First-principles data

## 4H-SiC(0001), with one H on each top Si atom, after replacing 9.2 H per nm² by F, reaction H(surface) + HF(g) → F(surface) + H2(g), 0.98 nm² surface cell
rev-vdW-DF2//r²SCAN+rVV10 results
remark: r2SCAN+rVV10 missed its lab check on metals; a rebuilt layer, which a real surface needn't reach; on the hexagonally stacked one of this polytype's two terraces
integral reaction energy at this coverage, averaged from zero coverage: -1.27 eV
interval-averaged reaction energy (coverage from 6.1/nm² to the current coverage): -1.27 eV

## Si0.5Ge0.5(100)(2×1) with one H per dimer atom, after H-to-Cl exchange of 4.9 H/nm², reaction H(surface) + HCl(g) → Cl(surface) + H2(g), 1.23 nm² surface cell
rev-vdW-DF2//r²SCAN+rVV10 results
remark: r2SCAN+rVV10 missed its lab check on metals; one random arrangement of the alloy
integral reaction energy at this coverage, averaged from zero coverage: -0.77 eV
interval-averaged reaction energy (coverage from 3.3/nm² to the current coverage): -0.62 eV

## monolayer MoS2 with 11.5 F per nm² adsorbed, reaction HF(g) → F(surface) + 1/2 H2(g), 1.40 nm² surface cell
r²SCAN+rVV10 results
remark: not checked against measurements; a rebuilt layer, which a real surface needn't reach; its electronic state is in doubt
integral reaction energy at this coverage, averaged from zero coverage: 0.78 eV

## α-cristobalite SiO2(101) with 4.9 single silanols per nm², after replacing 3.7 OH per nm² by Cl, reaction OH(surface) + HCl(g) → Cl(surface) + H2O(g), 1.63 nm² surface cell
rev-vdW-DF2//r²SCAN+rVV10 results
remark: not checked against measurements
integral reaction energy at this coverage, averaged from zero coverage: 0.17 eV
interval-averaged reaction energy (coverage from 2.5/nm² to the current coverage): 0.18 eV

## initially bare AlN(10-10), after replacing 3.2 N per nm² by 3 F each, reaction N(surface) + 3 HF(g) → 3 F(surface) + NH3(g), 0.93 nm² cell
HSE06//r²SCAN+rVV10 results
remark: not checked against measurements
integral reaction energy at this coverage, averaged from zero coverage: -5.72 eV
interval-averaged reaction energy (coverage from 2.2/nm² to the current coverage): -4.76 eV

## initially bare Al(110), after adsorbing 13.3 F per nm², reaction F(g) → F(surface), 0.90 nm² cell
rev-vdW-DF2//r²SCAN+rVV10 results
remark: r2SCAN+rVV10 missed its lab check; a rebuilt layer, which a real surface needn't reach
integral reaction energy at this coverage, averaged from zero coverage: -5.76 eV

## rearranged form of bare monoclinic HfO2(001), after replacing 5.7 O per nm² by 2 F each, reaction O(surface) + 2 HF(g) → 2 F(surface) + H2O(g), 1.05 nm² cell
HSE06//r²SCAN+rVV10 results
remark: not checked against measurements
integral reaction energy at this coverage, averaged from zero coverage: -2.18 eV
interval-averaged reaction energy (coverage from 2.8/nm² to the current coverage): -1.81 eV

## (0001) surface of β-Si3N4 bearing 6.0 NH2 and 6.0 NH per nm², after 0.7 NH2 per nm² were replaced by Br, reaction NH2(surface) + 1/2 Br2(g) → Br(surface) + 1/2 N2(g) + H2(g), 1.50 nm² surface cell
r²SCAN+rVV10 results
remark: not checked against measurements
integral reaction energy at this coverage, averaged from zero coverage: 0.05 eV

## Cu(110) slab, initially bare, with O surface coverage of 5.6 atoms per square nanometre, reaction 1/2 O2(g) → O(surface), 0.72 nm² surface cell
rev-vdW-DF2//r²SCAN+rVV10 results
remark: r2SCAN+rVV10 missed its lab check; a rebuilt layer, which a real surface needn't reach
integral reaction energy at this coverage, averaged from zero coverage: -1.96 eV
interval-averaged reaction energy (coverage from 2.8/nm² to the current coverage): -2.09 eV

## bare TiN(100) following chlorine adsorption, 11.2 × 10¹⁴ cm⁻² Cl added, reaction HCl(g) → Cl(surface) + 1/2 H2(g), 0.71 nm² surface cell
rev-vdW-DF2//r²SCAN+rVV10 results
remark: not checked against measurements; a rebuilt layer, which a real surface needn't reach
integral reaction energy at this coverage, averaged from zero coverage: -0.93 eV

## Si(111):Cl with one Cl on every top-layer Si atom, plus 1.7 adsorbed Cl per nm², reaction 1/2 Cl2(g) → Cl(surface), 1.15 nm² surface cell
RPA@PBEsol//r²SCAN+rVV10 results
remark: r2SCAN+rVV10 missed its lab check on metals; a rebuilt layer, which a real surface needn't reach
integral reaction energy at this coverage, averaged from zero coverage: -0.29 eV

## rearranged form of bare β-Ga2O3(010), after replacing 2.9 O per nm² by S, reaction O(surface) + 1/2 S2(g) → S(surface) + 1/2 O2(g), 1.37 nm² surface cell
HSE06//r²SCAN+rVV10 results
remark: not checked against measurements
integral reaction energy at this coverage, averaged from zero coverage: 0.39 eV